Computed values

HSE06 on r2SCAN+rVV10 geometries gives a free-standing (101)-cut membrane of rutile-structured TiO2 (P42/mnm) comprising 3 cationic layers (without adsorbed species) (remark: this method missed its lab check; the k-mesh can miss a band edge) an IE from the bulk valence band edge (two-face mean) of 7.59 eV.
rev-vdW-DF2//r2SCAN+rVV10 gives the reaction MoCp2H2 → MoH(C5H5)2* + H* (MoCp2H2 = bis(cyclopentadienyl)dihydridomolybdenum) on bare W(110) (1.13 nm² cell) (remark: not checked against measurements) a ΔE_r for forming the adsorbed products from the non-interacting reactants of -4.98 eV.